At the DFT (PBEsol) level, MgY3C (Pm-3m) shows a frequency of the lowest Γ-point optical mode (negative values denote imaginary frequencies) of 103.4 1/cm.
At the r2SCAN meta-GGA level, HfTiSi (P4/nmm) (+0.8% uniaxial strain along [110]) (remark: without LO-TO splitting) shows a highest optical phonon frequency at Γ of 363 1/cm.